Computed values

compound	symmetry	case	functional	calculated Eg (direct) [eV]
InGaAlP3	P3m1, no. 156	uniaxial strain ε = -2.25% along [1-100]	DFT-PBEsol	0.839
Sn2Ge2SeTe3	Cm, no. 8	uniaxial strain ε = -1.6% along [001]	HSE06@PBE	0.669
K3Ta2NbO9	P4/mmm, no. 123	+2% (110) biaxial strain, out-of-plane dimension fixed	HSE06@PBE	3.997
GeSi7	R3m, no. 160	biaxially strained by -0.75% in the (0001) plane	GFN1-xTB (tight binding)	1.075